Computed values

With DFT-LDA, we obtain for a (110)-oriented GaRu2W surface [P4/mmm, no. 123] (4.2 Å thick) a near-Fermi-level density of states (DOS, window half-width ≈ 0.2 eV) of 0.798 states/eV per atom.
Calculations on the neutral Ga vacancy (site 2 of 2) in AlGaBP3 [Cm, no. 8] (simulation box of 36 atoms) with HSE yield a calculated maximum bandgap in the neighbourhood of the Fermi energy of 0.962 eV and a calculated HOMO-LUMO gap of 0.000 eV.
With r²SCAN, we obtain for the (10-11) surface of hcp Ag [P63/mmc] (10.9 Å film) a calculated band gap of 0.00 eV. As measured, bulk Ag (Fm-3m) has a band gap of 0 eV (a metal, no gap).
Calculations on GaPdLa [P-62m, no. 189] with r²SCAN yield a near-Fermi-level density of states (DOS, window half-width ≈ 0.2 eV) of 0.634 states/eV per atom.
With HSE, we obtain for La5Se4S [I4/mmm] a calculated band gap of 0.00 eV.
Calculations on CuLuO2 [R-3m, no. 166] with r2SCAN+rVV10 (remark: doubtful) yield a directionally averaged hole effective mass (harmonic mean) of 2.106 m_0.
With r2SCAN+SOC, we obtain for a (001)-oriented Al3Pt2Sr2 surface [C2/m, no. 12] (12.9 Å thick) a workfunction of 3.26 eV.
Calculations on a neutral Se vacancy (next to 1 Cu and 3 Pd) in Pd5CuSe8 [I-4m2] (28-atom cell) with r²SCAN yield a mean outward NN displacement Δr around the defect of 0.206 angstrom and a largest atomic shift in the host crystal of 0.740 angstrom.
Calculations on B substituting for Si (next to 2 Ge and 2 Si) in Si2GeSn [Pmm2] (under +1.5% of biaxial strain in the (001) plane ({001} on the underlying tetragonal axes), 12.5% B) with AM05 yield a calculated HOMO-LUMO gap of 0.000 eV.
With DFT-LDA, we obtain for a neutral Ga-on-In antisite (site 1 of 2) in In2Ga6Se7S [P3m1] (48-atom cell, from the pure elements) (remark: doubtful: it includes the strain energy of another functional's geometry) an E_form of -0.23 eV.
With r2SCAN50, we obtain for the neutral Sn vacancy (6-fold site) in SnZnMgO4 [Cm, no. 8] (simulation box of 28 atoms) (remark: doubtful) a calculated maximum bandgap in the neighbourhood of the Fermi energy of 3.311 eV.
With PET-MAD-S 1.6 (machine-learned potential), we obtain for TiTa2Ge6 [C222] an average volume per atom of 15.8 Å³/atom.
With PET-OMat-S (machine-learned potential), we obtain for the (001) surface of Nb2MoGe6 [C222] (20.1 Å film) a specific surface energy of 1.30 J/m2.
With r²SCAN, we obtain for Cd6Pb2Se4Te3S [Fmm2, no. 42] a formation energy from the elements of -0.58 eV/atom.
Calculations on Ta4SrO11 [P6322, no. 182] with sX-LDA yield a calculated maximum bandgap in the neighbourhood of the Fermi energy of 4.705 eV and a calculated HOMO-LUMO gap of 4.705 eV.
With r²SCAN, we obtain for the (11-20) surface of AgCuAl4 [P3m1] (5.7 Å film) (remark: doubtful: the cells may differ in a second way, such as a distortion that only some of them made, so their differences needn't come from the stated change) a near-Fermi-level density of states (DOS, window half-width ≈ 0.2 eV) of 0.332 states/eV per atom.
Calculations on a (010)-oriented SnPbCa2O6 surface [P21/c, no. 14] (5.8 Å thick) with GGA-PBEsol yield a specific surface energy of 1.06 J/m2.
Calculations on the (001) surface of FeAl3 [P42/mnm] (15.7 Å film) with MS2 yield a CBM depth below vacuum of 3.64 eV.
With vdW-DF, we obtain for Al4N2PAs [R3m, no. 160] a near-Fermi-level density of states (DOS, window half-width ≈ 0.4 eV) of 0.082 states/eV per atom.
Calculations on a Zr atom occupying an In lattice site in InZn2PN4 [Pmn21, no. 31] (site fraction 1/4) with r2SCAN+D3(BJ)-ATM (remark: doubtful: it includes the strain energy of another functional's geometry) yield a ΔE_sub of -1.80 eV.
With PET-MAD-S 1.6 (machine-learned potential), we obtain for a Ti atom occupying a Zr lattice site in ZrHf4C4N [R3m, no. 160] (site fraction 1/4) a ΔE_sub of 0.34 eV.
Calculations on the (311) surface of Pt [Fm-3m] (4.7 Å film) with GGA-PBEsol yield a workfunction of 5.84 eV. In experiments on Pt (Fm-3m), the work function is 5.7 eV (approximate mid-value of reported values).
Calculations on a Cu atom occupying a Mg lattice site (site 2 of 2) in Zn2CdMg3O6 [P-4m2, no. 115] (site fraction 1/12) with HSE yield a calculated maximum bandgap in the neighbourhood of the Fermi energy of 2.529 eV, a calculated HOMO-LUMO gap of 2.529 eV, a cell spin magnetic moment of 1 Bohr magnetons and a maximum spin magnetic moment on a single atom of 0.778 Bohr magnetons.
Calculations on a (101)-oriented Co4LaCaGe4 surface [P4/mmm, no. 123] (7.4 Å thick) with r2SCAN+rVV10 yield a near-Fermi-level density of states (DOS, window half-width ≈ 0.2 eV) of 0.592 states/eV per atom.